{"compound": "MgGaAsS", "space_group": "R3m", "method": "r2SCAN+rVV10", "energy of formation [eV/atom]": -0.96}
{"compound": "Zn₂RhO₄", "space_group": "Imma", "method": "r²SCAN", "energy of formation [eV/atom]": -1.29}
{"compound": "Na2Li9MgV11SiO36", "space_group": "P1", "method": "r²SCAN", "energy of formation [eV/atom]": -2.56}
{"compound": "MgZn₂N₂", "space_group": "P3̄m1", "method": "r²SCAN", "energy of formation [eV/atom]": -0.32}
{"compound": "La₂CeYTi₂O₁₀", "space_group": "Pmn2₁", "method": "r²SCAN", "energy of formation [eV/atom]": -3.68}
{"compound": "Zr₂TeI₂", "space_group": "R3̄m", "method": "optB86b-vdW", "energy of formation [eV/atom]": -0.81}
{"compound": "AgInSnSe2S2", "space_group": "Imma", "method": "r2SCAN+rVV10", "energy of formation [eV/atom]": -0.53}
{"compound": "(As₂H₄)(H₂S)₆(As₄S₄)₄", "space_group": "P1̄", "method": "r2SCAN+rVV10", "energy of formation [eV/atom]": -0.13}
{"compound": "Zr4N5Te", "space_group": "P-3m1", "method": "r²SCAN", "energy of formation [eV/atom]": -1.57}
{"compound": "YAlC", "space_group": "Cmcm", "method": "r²SCAN", "energy of formation [eV/atom]": -0.51}
{"compound": "KHf2TaN4", "space_group": "P63mc", "method": "r²SCAN", "energy of formation [eV/atom]": -1.44}
{"compound": "NiSn", "space_group": "P6/mmm", "method": "r²SCAN", "energy of formation [eV/atom]": -0.17, "expt.": "NiSn (phase not stated): formation enthalpy = -62.7 kJ/mol (298 K)"}
{"compound": "SnS", "space_group": "Pnma", "method": "HSE06+D3", "energy of formation [eV/atom]": -0.54, "expt.": "formation enthalpy = -0.52039 eV/atom (298 K)"}
{"compound": "KLiMn₂As₂", "space_group": "P4/nmm", "method": "r²SCAN", "energy of formation [eV/atom]": -0.70}
{"compound": "Mg₄Cr₃TiN₈", "space_group": "R3̄m", "method": "GGA-PBEsol", "energy of formation [eV/atom]": -0.91}
{"compound": "Zn4Be12PoSe15", "space_group": "Cm", "method": "r2SCANh", "energy of formation [eV/atom]": -0.87}
{"compound": "Mg₅Tl₂In₁₂Si₅As₄P₂₀", "space_group": "I4̄2m", "method": "r²SCAN", "energy of formation [eV/atom]": -0.39}
{"compound": "tetragonal Ba₂YCu₃O₆", "method": "r2SCAN+U", "energy of formation [eV/atom]": -2.19}
{"compound": "V₂MoO₈", "space_group": "Pmn2₁", "method": "r2SCAN+U", "energy of formation [eV/atom]": -2.10}
{"compound": "NiCd₇Si₈As₁₂P₄", "space_group": "P1", "method": "B3LYP", "energy of formation [eV/atom]": -0.20}
{"compound": "Y4Zr3Nb4C8", "space_group": "C2/m", "method": "r²SCAN", "energy of formation [eV/atom]": -0.60}
{"compound": "MgFeGe₂O₆", "space_group": "R3", "method": "HSE", "energy of formation [eV/atom]": -1.93}
{"compound": "LiSr₇Cu₂₄O₃₂", "space_group": "Cmm2", "method": "r2SCAN+U", "energy of formation [eV/atom]": -1.31}
{"compound": "GeSi₅N₈", "space_group": "P1̄", "method": "r²SCAN", "energy of formation [eV/atom]": -1.08}
{"compound": "Lu₂Y₂C₃", "space_group": "I2₁3", "method": "r2SCAN+rVV10", "energy of formation [eV/atom]": -0.47}
{"compound": "Ba₁₀La₂Cu₃O₆N₆", "space_group": "C2/m", "method": "r²SCAN", "energy of formation [eV/atom]": -1.63}
{"compound": "Pb₂Hf₂Ge₁₁O₃₀", "space_group": "C2/m", "method": "r2SCAN+rVV10", "energy of formation [eV/atom]": -2.02}
{"compound": "TlScSiS₄", "space_group": "P2₁", "method": "r²SCAN", "energy of formation [eV/atom]": -1.24}
{"compound": "RbKNaGaCl₆", "space_group": "P2₁", "method": "r²SCAN", "energy of formation [eV/atom]": -1.83}
{"compound": "YCuMg₂W₄O₁₆", "space_group": "P2/c", "method": "HSE", "energy of formation [eV/atom]": -2.37}
{"compound": "ZrSnSe₃", "space_group": "P2₁/m", "method": "rev-vdW-DF2", "energy of formation [eV/atom]": -0.98}
{"compound": "CdAl₃₁As₃₁Po", "space_group": "R3m", "method": "r2SCANh", "energy of formation [eV/atom]": -0.62}